Relaxed structures from a DFT study of the Cd vacancy at the Te core of the 30° Shockley partial in CdTe (F-43m)

They can include metastable forms and reference structures, such as a clean host or a free molecule. Learned potentials proposed many of the starting structures, and made any amorphous part.

The defect in the dipole's cell (Cd287Te288, charge +3, net moment 1 μB), relaxed in r2SCAN:
575
Lattice="24.8616 -22.7179 1.0841 23.4425 22.7179 -1.3517 0 0 18.5481" pbc="T T T"
Cd 33.182 11.848 -0.652
Te 19.81 7.045 -0.483
Cd 30.541 8.045 -0.521
Te 22.473 10.834 -0.48
Te 30.522 10.878 -0.539
Cd 17.094 11.768 -0.546
Cd 25.149 11.781 -0.477
Te 17.123 14.625 -0.544
Cd 19.815 15.555 -0.462
Cd 27.83 15.576 -0.48
Cd 27.954 4.246 -0.356
Te 27.884 7.079 -0.45
Cd 22.491 7.99 -0.442
Te 25.161 14.624 -0.449
Te 19.881 18.406 -0.377
Te 27.872 18.421 -0.397
Cd 22.569 19.369 -0.352
Te 30.869 -0.507 -0.135
Cd 25.504 0.463 -0.147
Cd 33.482 0.514 -0.134
Te 20.376 -4.261 0.127
Cd 23.042 -3.319 0.053
Cd 31.106 -3.344 0.104
Te 36.625 -4.205 0.204
Cd 36.602 -7.086 0.323
Cd 15.057 -3.2 0.304
Te 17.791 -8.064 0.363
Cd 39.333 -3.382 0.616
Cd 12.426 -7.102 0.656
Te 9.744 -8.036 0.752
Te 12.416 -4.251 0.796
Cd 7.093 -3.358 0.933
Te 39.601 -0.506 0.927
Te 47.609 -0.505 0.87
Cd 44.954 0.461 0.928
Te 7.254 -0.508 1.137
Cd 4.584 0.492 1.145
Te 4.897 3.319 1.333
Cd 39.957 4.369 1.332
Cd 7.589 4.29 1.363
Te 7.66 7.122 1.438
Te 39.934 7.173 1.413
Cd 37.236 0.755 1.575
Te 37.256 3.511 1.645
Cd 10.373 8.001 1.558
Cd 34.538 8.119 1.638
Cd 13.072 11.808 1.645
Te 13.155 3.191 1.671
Te 15.77 7.058 1.743
Te 34.536 10.937 1.657
Cd 15.818 4.213 1.821
Te 31.9 7.111 1.794
Cd 18.46 7.992 1.826
Te 18.447 10.84 1.779
Te 26.5 10.852 1.838
Cd 21.131 11.776 1.836
Cd 29.167 11.805 1.785
Te 29.174 14.644 1.825
Te 21.263 3.291 1.945
Cd 31.935 4.287 1.874
Te 23.856 7.067 1.881
Cd 26.527 8.014 1.868
Te 21.153 14.623 1.857
Cd 23.831 15.572 1.875
Cd 26.564 19.388 1.943
Cd 13.592 0.328 1.986
Te 29.306 3.29 1.969
Cd 23.937 4.23 1.974
Te 23.892 18.416 1.96
Te 18.774 -0.481 2.144
Cd 21.444 0.459 2.127
Te 26.862 -0.494 2.177
Te 34.866 -0.5 2.197
Cd 29.515 0.464 2.169
Cd 24.404 -18.448 2.45
Te 24.392 -4.263 2.375
Te 32.499 -4.26 2.437
Cd 19.007 -3.298 2.427
Cd 27.062 -3.325 2.367
Te 21.727 -19.429 2.522
Te 24.479 -15.615 2.532
Cd 27.157 -14.657 2.501
Te 27.184 -11.819 2.521
Cd 29.863 -10.874 2.536
Te 21.799 -8.038 2.537
Te 29.857 -8.03 2.489
Cd 24.472 -7.097 2.48
Cd 32.542 -7.117 2.542
Cd 35.189 -3.366 2.486
Cd 19.184 -14.639 2.631
Te 35.252 -11.861 2.615
Cd 21.837 -10.868 2.569
Te 16.353 -4.268 2.588
Te 19.163 -11.819 2.673
Te 37.949 -8.044 2.657
Cd 16.434 -7.092 2.66
Cd 13.777 -10.872 2.856
Te 13.769 -8.045 2.934
Cd 40.647 -7.149 2.857
Te 40.703 -4.285 2.934
Cd 43.415 -3.366 3.028
Cd 8.4 -7.13 3.09
Cd 11.036 -3.237 3.144
Te 8.416 -4.292 3.215
Te 43.61 -0.519 3.241
Cd 40.994 0.509 3.25
Te 3.27 -0.487 3.442
Te 11.182 -0.442 3.353
Cd 8.594 0.608 3.427
Cd 0.611 0.481 3.472
Te 41.193 3.313 3.634
Te 8.951 3.398 3.691
Cd 38.594 8.101 3.745
Cd 11.718 4.224 3.891
Te 11.712 7.071 3.894
Te 35.906 7.209 3.944
Cd 35.859 4.41 3.977
Te 14.413 10.849 3.977
Cd 33.181 11.847 3.987
Cd 14.41 7.991 4.055
Cd 30.541 8.046 4.115
Te 30.521 10.877 4.096
Cd 17.101 11.778 4.094
Te 17.128 14.633 4.095
Cd 27.842 15.595 4.15
Te 17.232 3.287 4.158
Te 33.286 3.319 4.2
Te 19.824 7.077 4.157
Te 27.885 7.08 4.187
Cd 22.506 8.009 4.196
Te 22.481 10.849 4.157
Cd 25.158 11.794 4.159
Te 25.172 14.636 4.187
Cd 19.819 15.56 4.178
Te 27.89 18.435 4.246
Te 25.3 3.291 4.302
Cd 19.906 4.24 4.254
Cd 27.957 4.247 4.281
Te 19.883 18.41 4.262
Cd 22.572 19.372 4.287
Te 14.935 -0.511 4.413
Te 22.835 -0.484 4.452
Te 30.866 -0.507 4.504
Cd 17.569 0.478 4.536
Cd 25.498 0.461 4.476
Cd 33.48 0.513 4.504
Cd 28.405 -18.436 4.736
Te 20.365 -4.261 4.733
Te 28.426 -4.262 4.697
Cd 23.028 -3.31 4.678
Cd 31.105 -3.344 4.741
Te 25.722 -19.408 4.761
Te 28.494 -15.601 4.816
Cd 31.179 -14.649 4.845
Cd 25.844 -10.877 4.841
Te 25.818 -8.04 4.801
Cd 28.494 -7.104 4.802
Te 36.625 -4.202 4.841
Cd 20.437 -18.448 4.85
Te 20.483 -15.62 4.939
Cd 23.159 -14.657 4.858
Te 23.166 -11.823 4.884
Te 31.218 -11.807 4.855
Cd 33.912 -10.89 4.926
Te 33.92 -8.031 4.87
Cd 20.449 -7.091 4.85
Cd 15.057 -3.291 4.939
Cd 17.814 -10.877 4.988
Te 17.783 -8.053 4.961
Cd 36.603 -7.082 4.959
Te 15.132 -11.799 5.155
Cd 12.416 -7.102 5.26
Cd 39.335 -3.379 5.253
Te 9.744 -8.044 5.395
Te 12.417 -4.279 5.362
Cd 7.106 -3.294 5.537
Te 47.606 -0.503 5.525
Te 39.604 -0.504 5.564
Cd 44.952 0.463 5.574
Te 7.242 -0.453 5.683
Cd 12.62 0.366 5.81
Cd 4.593 0.516 5.76
Te 4.873 3.34 5.973
Cd 7.563 4.306 6.002
Cd 39.96 4.366 5.97
Te 39.937 7.169 6.049
Te 7.654 7.14 6.088
Cd 37.236 0.754 6.211
Te 13.044 3.204 6.2
Cd 10.361 8.031 6.201
Te 37.257 3.51 6.282
Cd 34.537 8.109 6.274
Te 34.537 10.926 6.292
Cd 13.073 11.817 6.282
Cd 15.767 4.116 6.431
Te 15.748 6.992 6.376
Te 31.898 7.107 6.431
Te 18.439 10.821 6.416
Cd 29.172 11.811 6.419
Cd 31.932 4.283 6.512
Te 23.864 7.077 6.519
Cd 18.427 7.966 6.463
Cd 26.534 8.021 6.505
Te 26.505 10.858 6.475
Cd 21.122 11.767 6.473
Te 21.154 14.617 6.494
Te 29.179 14.649 6.457
Cd 23.832 15.572 6.509
Te 21.281 3.295 6.581
Te 29.304 3.287 6.608
Cd 23.949 4.242 6.612
Te 23.895 18.417 6.599
Cd 26.565 19.396 6.569
Te 18.898 -0.486 6.847
Te 26.846 -0.492 6.814
Te 34.866 -0.5 6.834
Cd 21.544 0.467 6.783
Cd 29.502 0.46 6.806
Te 24.382 -4.259 7.001
Cd 19.019 -3.315 7.043
Cd 27.054 -3.323 7.001
Cd 24.404 -18.447 7.088
Cd 27.161 -14.657 7.141
Te 29.857 -8.032 7.127
Cd 24.466 -7.094 7.113
Te 32.498 -4.26 7.074
Cd 35.188 -3.366 7.123
Te 21.726 -19.427 7.162
Te 24.48 -15.614 7.171
Te 27.186 -11.818 7.16
Cd 21.836 -10.865 7.204
Cd 29.867 -10.876 7.172
Te 21.792 -8.034 7.168
Cd 32.542 -7.118 7.18
Te 16.387 -4.313 7.229
Cd 19.184 -14.634 7.264
Te 19.16 -11.814 7.298
Te 35.248 -11.835 7.26
Te 37.95 -8.036 7.295
Cd 16.449 -7.125 7.283
Cd 13.778 -10.885 7.484
Te 13.776 -8.064 7.538
Cd 40.648 -7.145 7.495
Te 40.703 -4.282 7.572
Cd 8.397 -7.1 7.714
Cd 43.415 -3.364 7.667
Cd 11.116 -3.297 7.701
Te 8.445 -4.267 7.819
Te 43.608 -0.518 7.883
Cd 40.992 0.512 7.891
Cd 8.546 0.538 7.997
Te 3.301 -0.481 8.08
Te 11.152 -0.487 8.056
Cd 0.638 0.479 8.118
Te 8.918 3.344 8.315
Te 41.194 3.317 8.275
Cd 38.594 8.092 8.381
Cd 11.661 4.203 8.462
Te 11.702 7.054 8.521
Cd 35.858 4.406 8.615
Te 35.904 7.204 8.583
Te 14.41 10.837 8.609
Cd 33.177 11.837 8.616
Cd 14.402 7.977 8.671
Te 30.517 10.873 8.732
Cd 17.097 11.772 8.727
Te 17.127 14.628 8.731
Te 14.972 -0.653 8.757
Te 17.212 3.241 8.775
Te 33.284 3.316 8.837
Te 19.814 7.059 8.787
Te 27.883 7.078 8.826
Cd 22.495 8 8.83
Cd 30.54 8.042 8.752
Te 22.477 10.842 8.793
Cd 25.153 11.791 8.793
Te 25.172 14.634 8.823
Cd 19.818 15.557 8.812
Cd 27.842 15.593 8.777
Te 25.3 3.289 8.943
Cd 19.882 4.219 8.872
Cd 27.956 4.246 8.92
Te 19.884 18.407 8.899
Te 27.898 18.436 8.874
Cd 22.571 19.372 8.922
Te 22.849 -0.487 9.137
Te 30.862 -0.51 9.139
Cd 25.511 0.461 9.133
Cd 33.476 0.51 9.139
Cd 17.492 0.42 9.167
Te 28.422 -4.264 9.33
Cd 23.041 -3.316 9.318
Te 25.72 -19.408 9.404
Cd 28.399 -18.433 9.38
Te 25.813 -8.039 9.435
Cd 28.491 -7.106 9.438
Te 20.376 -4.264 9.368
Cd 31.102 -3.347 9.378
Cd 20.438 -18.443 9.489
Te 28.493 -15.598 9.462
Cd 23.159 -14.656 9.495
Cd 31.175 -14.641 9.49
Te 23.163 -11.822 9.52
Te 31.216 -11.801 9.5
Cd 25.842 -10.878 9.479
Te 33.918 -8.025 9.512
Cd 20.454 -7.094 9.491
Te 36.624 -4.2 9.479
Te 20.48 -15.614 9.577
Cd 17.819 -10.895 9.626
Cd 33.909 -10.882 9.573
Te 17.792 -8.071 9.596
Cd 36.603 -7.08 9.598
Cd 15.105 -3.293 9.595
Te 15.133 -11.808 9.788
Cd 12.424 -7.16 9.863
Cd 39.334 -3.378 9.891
Te 9.739 -8.052 10.016
Te 12.461 -4.335 9.956
Cd 7.115 -3.305 10.129
Te 39.601 -0.503 10.202
Te 47.613 -0.503 10.163
Cd 12.935 0.479 10.215
Cd 44.958 0.465 10.211
Te 7.293 -0.462 10.356
Cd 4.624 0.505 10.401
Te 4.882 3.331 10.614
Cd 7.569 4.295 10.618
Cd 39.957 4.37 10.61
Te 7.657 7.126 10.727
Te 39.932 7.175 10.693
Cd 37.233 0.754 10.85
Te 13.052 3.251 10.802
Cd 10.365 8.014 10.833
Te 37.256 3.51 10.921
Cd 34.535 8.107 10.91
Te 34.531 10.925 10.927
Cd 13.073 11.808 10.914
Cd 15.782 4.147 11.027
Te 15.752 7.008 11.005
Cd 31.933 4.281 11.15
Te 31.896 7.105 11.068
Cd 18.438 7.97 11.095
Cd 26.522 8.011 11.142
Te 18.439 10.822 11.051
Te 26.497 10.85 11.111
Cd 21.123 11.766 11.109
Cd 29.164 11.801 11.054
Te 21.152 14.615 11.13
Te 29.171 14.641 11.091
Cd 23.83 15.569 11.142
Te 21.254 3.282 11.212
Te 29.305 3.286 11.246
Cd 23.93 4.227 11.247
Te 23.851 7.064 11.155
Te 23.897 18.414 11.233
Cd 26.567 19.387 11.194
Cd 21.492 0.456 11.443
Cd 29.511 0.46 11.447
Te 18.822 -0.511 11.512
Te 26.858 -0.496 11.463
Te 34.863 -0.501 11.47
Te 24.387 -4.263 11.645
Cd 27.059 -3.328 11.64
Cd 24.407 -18.447 11.731
Te 32.495 -4.262 11.712
Cd 19.07 -3.34 11.698
Te 21.728 -19.425 11.8
Te 24.479 -15.614 11.81
Cd 27.159 -14.658 11.785
Te 27.183 -11.82 11.799
Cd 21.833 -10.869 11.842
Cd 29.863 -10.875 11.816
Te 21.792 -8.038 11.81
Te 29.854 -8.031 11.765
Cd 24.467 -7.098 11.753
Cd 32.541 -7.12 11.823
Cd 35.185 -3.367 11.761
Cd 19.181 -14.634 11.904
Te 35.249 -11.851 11.899
Te 19.156 -11.813 11.945
Te 37.949 -8.044 11.931
Cd 16.461 -7.192 11.93
Te 16.431 -4.361 11.86
Cd 13.78 -10.915 12.122
Cd 40.647 -7.149 12.131
Te 13.777 -8.089 12.162
Te 40.702 -4.286 12.208
Cd 8.398 -7.147 12.344
Cd 11.098 -3.472 12.254
Cd 43.414 -3.367 12.302
Te 8.418 -4.296 12.439
Te 11.226 -0.552 12.375
Te 43.607 -0.519 12.517
Cd 40.992 0.511 12.527
Te 3.308 -0.489 12.709
Cd 8.559 0.607 12.656
Cd 0.64 0.478 12.755
Te 41.193 3.315 12.912
Te 8.959 3.368 12.954
Cd 38.592 8.104 13.026
Cd 11.718 4.189 13.136
Te 11.714 7.038 13.161
Te 35.904 7.209 13.22
Te 14.41 10.838 13.245
Te 15.021 -0.786 13.304
Cd 35.858 4.41 13.252
Cd 14.408 7.98 13.307
Cd 33.178 11.836 13.256
Te 17.183 3.275 13.419
Te 19.806 7.053 13.427
Cd 30.538 8.039 13.388
Te 22.472 10.836 13.431
Te 30.517 10.872 13.368
Cd 17.098 11.77 13.364
Cd 25.148 11.783 13.431
Te 17.126 14.626 13.368
Cd 19.817 15.555 13.449
Cd 27.833 15.58 13.413
Te 33.286 3.319 13.475
Cd 19.884 4.214 13.514
Te 27.88 7.075 13.461
Cd 22.49 7.993 13.468
Te 25.163 14.627 13.459
Te 19.883 18.405 13.535
Te 27.878 18.427 13.513
Te 25.292 3.287 13.576
Cd 27.951 4.243 13.555
Cd 22.571 19.368 13.557
Te 22.835 -0.491 13.776
Te 30.868 -0.508 13.779
Cd 25.499 0.459 13.767
Cd 33.481 0.513 13.779
Cd 17.578 0.516 13.86
Te 25.731 -19.41 14.044
Cd 28.414 -18.444 14.025
Te 20.388 -4.277 14.029
Te 28.424 -4.263 13.971
Cd 23.052 -3.318 13.963
Cd 31.104 -3.345 14.016
Cd 20.436 -18.444 14.126
Te 28.496 -15.609 14.102
Cd 23.155 -14.656 14.132
Cd 31.178 -14.653 14.129
Te 31.217 -11.812 14.137
Cd 25.839 -10.878 14.116
Te 25.814 -8.04 14.074
Cd 20.456 -7.109 14.136
Cd 28.491 -7.104 14.076
Te 36.623 -4.206 14.115
Te 20.478 -15.616 14.215
Te 23.16 -11.823 14.159
Cd 33.914 -10.901 14.216
Te 33.919 -8.041 14.15
Cd 36.6 -7.087 14.233
Cd 17.815 -10.892 14.274
Te 17.785 -8.065 14.268
Cd 15.2 -3.489 14.26
Te 15.126 -11.794 14.444
Cd 12.442 -7.201 14.49
Cd 39.332 -3.382 14.526
Te 12.473 -4.34 14.552
Te 9.74 -8.047 14.663
Te 12.783 -0.03 14.678
Cd 7.098 -3.366 14.759
Te 39.6 -0.506 14.837
Te 47.61 -0.507 14.793
Cd 44.955 0.462 14.844
Te 7.348 -0.504 14.969
Cd 4.644 0.482 15.016
Cd 39.957 4.37 15.246
Te 4.913 3.31 15.255
Cd 7.599 4.293 15.28
Te 39.933 7.174 15.33
Te 7.667 7.118 15.368
Cd 37.236 0.756 15.486
Te 13.109 3.245 15.463
Cd 10.387 7.979 15.492
Cd 34.537 8.114 15.548
Te 37.256 3.512 15.558
Te 15.747 7.024 15.649
Te 34.534 10.934 15.567
Cd 13.07 11.805 15.553
Cd 15.839 4.172 15.747
Te 31.898 7.11 15.705
Cd 18.442 7.972 15.742
Te 18.438 10.823 15.69
Te 26.492 10.844 15.748
Cd 21.123 11.766 15.748
Cd 29.162 11.784 15.694
Te 29.146 14.625 15.732
Cd 31.932 4.286 15.786
Te 23.85 7.062 15.791
Cd 26.522 8.006 15.779
Te 21.152 14.615 15.768
Cd 23.831 15.567 15.784
Cd 26.56 19.396 15.845
Te 21.252 3.286 15.852
Te 29.304 3.289 15.881
Cd 23.93 4.226 15.884
Te 23.894 18.413 15.87
Te 26.856 -0.494 16.094
Te 34.868 -0.501 16.108
Cd 21.482 0.462 16.082
Cd 29.51 0.463 16.082
Te 18.813 -0.499 16.168
Te 24.391 -4.264 16.289
Te 32.498 -4.261 16.348
Cd 19.061 -3.329 16.338
Cd 27.062 -3.325 16.281
Te 21.728 -19.429 16.435
Cd 24.405 -18.448 16.364
Te 24.476 -15.616 16.445
Cd 27.154 -14.657 16.418
Te 27.182 -11.82 16.434
Cd 29.861 -10.875 16.447
Te 29.856 -8.031 16.4
Cd 24.47 -7.099 16.391
Cd 35.188 -3.368 16.397
Cd 19.182 -14.634 16.543
Te 35.254 -11.88 16.541
Cd 21.834 -10.87 16.483
Te 21.796 -8.039 16.455
Cd 32.542 -7.119 16.454
Te 19.157 -11.814 16.587
Te 37.947 -8.048 16.567
Cd 16.444 -7.165 16.599
Te 16.424 -4.335 16.603
Cd 13.772 -10.866 16.773
Te 13.75 -8.034 16.845
Cd 40.645 -7.152 16.767
Te 40.701 -4.288 16.844
Cd 11.114 -4.032 16.946
Cd 43.413 -3.369 16.938
Cd 8.364 -7.174 16.996
Te 8.364 -4.309 17.098
Te 43.604 -0.521 17.15
Cd 40.989 0.509 17.161
Te 3.317 -0.483 17.333
Cd 0.645 0.477 17.378
Cd 8.062 0.739 17.362
Te 41.192 3.313 17.547
Te 9.008 3.331 17.598
Cd 38.591 8.108 17.659
Te 11.721 6.964 17.815
Cd 11.84 4.093 17.863
Cd 35.858 4.413 17.889
Te 35.904 7.212 17.857
Te 14.404 10.833 17.884
Cd 14.397 7.976 17.961
Te 14.617 -0.542 18.097
Te 17.194 3.242 18.085
Te 33.286 3.32 18.11
Te 25.296 3.29 18.212
Cd 19.875 4.2 18.163
Te 22.843 -0.49 18.399
Cd 17.258 0.389 18.407
Te 28.428 -4.263 18.608
Te 25.729 -19.411 18.675
Cd 28.412 -18.446 18.654
Te 28.494 -15.61 18.729
Te 25.818 -8.04 18.711
Cd 28.494 -7.104 18.713
Cd 20.435 -18.447 18.761
Cd 23.156 -14.657 18.769
Cd 31.171 -14.644 18.76
Te 23.164 -11.825 18.796
Te 31.216 -11.806 18.768
Cd 25.841 -10.877 18.752
Cd 33.912 -10.893 18.841
Te 33.919 -8.035 18.782
Cd 20.454 -7.091 18.773
Te 20.48 -15.62 18.851
Cd 17.818 -10.888 18.916
Te 15.128 -11.79 19.073
